Simulation summary

bilayer PtS$_2$ stacked AbC AcB with one layer rotated in plane by 180°, under a normal load of 2 GPa, stacking sequence read from the bottom, uppercase = anion by rev-vdW-DF2 (remark: not checked against measurements) -> calculated band gap 0.9 eV
wurtzite AlN with 33.3% In on the cation sublattice, (0001) epitaxial film, -2% biaxial strain, alloy modeled by one Al$_{32}$In$_{16}$N$_{48}$ SQS by HSE06 on r2SCAN+rVV10 geometries (remark: this method missed its lab check) -> calculated band gap (counting any defect levels) 3.2 eV
tetragonal (P42/nmc) HfO2 with Si on 6.25% of the cation sites, clamped to the polar phase's (111) plane at 0% biaxial strain, in its own lowest orientation, one quasi-random Hf30Si2O64 cell by DFT-PBEsol (remark: not checked against measurements; the tetragonal cell is distorted, and is tetragonal only on average) -> calculated band gap (counting any defect levels) 4.5 eV
antipolar o-HfO$_2$ (Pbca) with 3.12% Ba cation substitution compensated by 1.56% vacancies on the O sublattice, ε$_{xx}$ = ε$_{yy}$ = +1% referred to the polar phase's (001) plane, this phase's own lowest-energy orientation, one SQS realization, Hf$_{31}$BaO$_{63}$ by r2SCAN+rVV10 (remark: not checked against measurements) -> calculated band gap (counting any defect levels) 4.6 eV
Hf$_{0.25}$Zr$_{0.75}$O$_2$ with the tetragonal P42/nmc structure, fully relaxed, single Zr$_{24}$Hf$_8$O$_{64}$ SQS by DFT-PBEsol -> calculated band gap 4.1 eV
m-phase ZrO$_2$ (P21/c) with a germanium content of 6.25% of all cations, fully relaxed, single Zr$_{30}$Ge$_2$O$_{64}$ SQS by r2SCAN+rVV10 (remark: not checked against measurements) -> calculated band gap (counting any defect levels) 4.1 eV
Ca,O-codoped wurtzite Al$_{0.67}$Sc$_{0.33}$N with 4.17% of the cation sites occupied by Ca and 4.17% of the anion sites by O, cell relaxed to zero stress, single Al$_{30}$Sc$_{16}$Ca$_2$N$_{46}$O$_2$ SQS, lowest-energy polarization inversion path found with no imposed uniformity, 48 f.u. by HSE06 on r2SCAN+rVV10 geometries -> calculated band gap (at the transition state) 3.5 eV
polar orthorhombic (Pca21) Hf0.5Zr0.5O2 with Mg on 6.25% of the cation sites and compensating vacancies on 3.12% of the O sites, stress-free, one quasi-random Hf15Zr15Mg2O62 cell, uniform polarization reversal with oxygen crossing the cation planes, through Pbcm by HSE06 on r2SCAN+rVV10 geometries -> calculated band gap (at the transition state) 4.9 eV
perovskite SrTiO$_3$ with 1 substitutional In_Ti and 1 interstitial H in 4 formula units, space group P1, fully optimized lattice, most stable atomic arrangement found by DFT (LDA) (remark: not checked against measurements) -> calculated band gap 2.0 eV
polar orthorhombic Hf$_{0.5}$Zr$_{0.5}$O$_2$ whose cation sites are 6.25% Y and 3.12% Ti, with 1.56% of the O sites vacant to compensate, fully relaxed, single Zr$_{15}$Hf$_{14}$Y$_2$TiO$_{63}$ SQS by HSE06 on r2SCAN+rVV10 geometries (remark: not checked against measurements) -> calculated band gap (counting any defect levels) 4.4 eV
titanium-doped wurtzite Al$_{0.67}$Sc$_{0.33}$N (18.8% of the cation sites) with 6.25% compensating cation vacancies, fully relaxed, single Al$_{20}$Sc$_{16}$Ti$_9$N$_{48}$ SQS by HSE06 on r2SCAN+rVV10 geometries (remark: this method missed its lab check) -> calculated band gap (counting any defect levels) 2.3 eV
polar orthorhombic (Pca21) ZrO2, (011) film at 0% biaxial strain by DFT (LDA) (remark: not checked against measurements) -> calculated band gap 3.9 eV
polar orthorhombic (Pca21) Hf0.5Zr0.5O2 with Al on 6.25% of the cation sites, Si on 3.12% of the cation sites and compensating vacancies on 1.56% of the O sites, stress-free, one quasi-random Zr15Hf14Al2SiO63 cell by DFT-HSE06 (remark: not checked against measurements; the polar phase is strongly distorted) -> calculated band gap (counting any defect levels) 5.3 eV
wurtzite Al0.75Sc0.25N with Zn on 4.17% of the cation sites and O on 4.17% of the anion sites, stress-free, one quasi-random Al34Sc12Zn2N46O2 cell by r2SCAN+rVV10 (remark: the same calculation in HSE06 missed its lab check) -> calculated band gap (counting any defect levels) 3.5 eV
layered hexagonal Al$_{0.75}$Sc$_{0.25}$N (layers constrained to be planar) doped with 12.5% Zn on the cation sublattice and charge-compensated by 4.17% vacancies on the N sublattice, fully relaxed, single Al$_{30}$Sc$_{12}$Zn$_6$N$_{46}$ SQS by HSE06 on r2SCAN+rVV10 geometries (remark: this method missed its lab check) -> calculated band gap (counting any defect levels) 0.9 eV
erbium-doped GaN, rocksalt phase, doping level 8.33% of cation sites, fully relaxed, single Ga$_{44}$Er$_4$N$_{48}$ SQS by HSE06 on r2SCAN+rVV10 geometries (remark: this method missed its lab check; 4f levels left out) -> calculated band gap (counting any defect levels) 1.9 eV
Mg/Zr co-doped zinc-blende AlN (25% Mg and 25% Zr, as fractions of cation sites), fully relaxed, single Al$_{24}$Mg$_{12}$Zr$_{12}$N$_{48}$ SQS by HSE06 on r2SCAN+rVV10 geometries (remark: this method missed its lab check) -> calculated band gap (counting any defect levels) 2.5 eV
wz-GaN alloyed with As at an anion fraction of 2.08%, unstrained Ga$_{48}$N$_{47}$As supercell by DFT (LDA) (remark: the same calculation in HSE06 missed its lab check) -> calculated band gap (counting any defect levels) 1.6 eV
Hf$_{0.5}$Zr$_{0.5}$O$_2$:Y (Pca2₁, 12.5% cation-site substitution, 3.12% of O sites vacant for charge balance), (001) epitaxial film, 0% biaxial strain, alloy modeled by one Hf$_{14}$Zr$_{14}$Y$_4$O$_{62}$ SQS by DFT-r2SCAN (remark: not checked against measurements) -> calculated band gap (counting any defect levels) 4.2 eV
layered hexagonal (held flat) AlN with Hf on 6.25% of the cation sites and compensating vacancies on 2.08% of the cation sites, stress-free, one quasi-random Al44Hf3N48 cell by HSE06 on r2SCAN+rVV10 geometries (remark: this method missed its lab check) -> calculated band gap (counting any defect levels) 4.2 eV
noncentrosymmetric orthorhombic Pca2₁ polymorph of HfO$_2$, (001) film, biaxial in-plane strain of 0% by HSE06 on r2SCAN+rVV10 geometries (remark: not checked against measurements) -> calculated band gap 6.2 eV
polar o-ZrO$_2$ co-doped on the cation sublattice with In (6.25%) and Nb (6.25%), fully relaxed, one Zr$_{28}$In$_2$Nb$_2$O$_{64}$ SQS, uniform switching through the tetragonal P4_2/nmc structure by HSE06 on r2SCAN+rVV10 geometries -> calculated band gap (at the transition state) 4.8 eV
wurtzite GaN with La on 16.7% of the cation sites, (0001) film at -2% biaxial strain, one quasi-random Ga40La8N48 cell, uniform polarization reversal through the layered hexagonal structure by HSE06 on r2SCAN+rVV10 geometries -> calculated band gap (at the transition state) 2.0 eV
orthorhombic HfO$_2$ (Pbcn, nonpolar) doped with 3.12 cation% Gd and 1.56 anion% F, fully relaxed, single Hf$_{31}$GdO$_{63}$F SQS by HSE06 on r2SCAN+rVV10 geometries (remark: not checked against measurements; 4f levels left out) -> calculated band gap (counting any defect levels) 6.6 eV
wurtzite GaN with 8.33% Sc on the cation sublattice, (0001) epitaxial film, +2% biaxial strain, alloy modeled by one Ga$_{44}$Sc$_4$N$_{48}$ SQS by HSE06 on r2SCAN+rVV10 geometries (remark: this method missed its lab check) -> calculated band gap (counting any defect levels) 3.1 eV
Al-substituted rutile TiO$_2$ (8-f.u. supercell, 2 Al_Ti, 1 oxygen vacancy), (110) epilayer, 0% biaxial strain, most stable atomic arrangement identified, sp. gr. Cm by DFT-PBEsol (remark: not checked against measurements) -> calculated band gap 2.2 eV
Ce-substituted ZrO$_2$ with the tetragonal P42/nmc structure and an Ce cation fraction of 12.5%, ε$_{xx}$ = ε$_{yy}$ = 0% referred to the polar phase's (111) plane, this phase's own lowest-energy orientation, one SQS realization, Zr$_{28}$Ce$_4$O$_{64}$ by HSE06 on r2SCAN+rVV10 geometries (remark: not checked against measurements) -> calculated band gap (counting any defect levels) 4.1 eV
polar orthorhombic (Pca21) Hf0.5Zr0.5O2 with La on 6.25% of the cation sites, compensating vacancies on 1.56% of the O sites and uncompensated vacancies on 3.12% of the O sites, stress-free, one quasi-random Hf15Zr15La2O61 cell by DFT-PBEsol (remark: not checked against measurements) -> calculated band gap (counting any defect levels) 0.4 eV
germanium-doped wurtzite Al$_{0.67}$Sc$_{0.33}$N (6.25% of the cation sites) with 2.08% compensating cation vacancies, fully relaxed, single Al$_{28}$Sc$_{16}$Ge$_3$N$_{48}$ SQS by DFT-HSE06 (remark: this method missed its lab check) -> calculated band gap (counting any defect levels) 3.8 eV
Ruddlesden-Popper Sr2TiO4, (001) film at -0.5% biaxial strain, space group I4/mmm by HSE06 on r2SCAN+rVV10 geometries (remark: not checked against measurements) -> calculated band gap 3.6 eV
polar orthorhombic (Pca2_1) Hf$_{0.5}$Zr$_{0.5}$O$_2$, Sc on 6.25% of cation sites, compensating O vacancies on 1.56% of O sites, uncompensated O vacancies on 3.12% of O sites, fully relaxed, single Hf$_{15}$Zr$_{15}$Sc$_2$O$_{61}$ SQS by HSE06 on r2SCAN+rVV10 geometries (remark: not checked against measurements) -> calculated band gap (counting any defect levels) 2.1 eV
polar orthorhombic (Pca21) Hf0.5Zr0.5O2 with Ti on 6.25% of the cation sites, clamped to the polar phase's (001) plane at +2% biaxial strain, in its own lowest orientation, one quasi-random Hf15Zr15Ti2O64 cell by HSE06 on r2SCAN+rVV10 geometries (remark: not checked against measurements) -> calculated band gap (counting any defect levels) 4.8 eV